{"compound": "4H-CSi", "system": "interstitial hydrogen (Hᵢ) diffusion, path: the lowest for long-range travel within one plane, charge +1", "method": "hybrid DFT (HSE06)", "remark": "a rival form or path lies close; not checked against measurements", "activation volume for migration (positive when the barrier increases with pressure) [Å^3]": -0.8, "strain derivative of the migration barrier for biaxial strain in the (001) plane (tensile positive) [meV/%]": 39, "minimum strain derivative of the migration barrier over orientations, uniaxial stress along [100] (tensile strain positive) [meV/%]": -10, "max. dE_m/dε over orientations (uniaxial stress ∥ [100], tensile ε > 0) [meV/%]": 67}
{"compound": "wurtzite GaN", "space_group": "P6₃mc", "system": "calcium–vacancy pair moving on the gallium sublattice, path: the lowest for long-range travel within one plane, charge -4", "method": "DFT (r2SCAN)", "remark": "the pair may not be bound; a rival form or path lies close; not checked against measurements", "activation volume for migration (positive when the barrier increases with pressure) [Å^3]": -2.7, "strain derivative of the migration barrier for biaxial strain in the (001) plane (tensile positive) [meV/%]": 38, "minimum strain derivative of the migration barrier over orientations, uniaxial stress along [100] (tensile strain positive) [meV/%]": -70, "max. dE_m/dε over orientations (uniaxial stress ∥ [100], tensile ε > 0) [meV/%]": 120}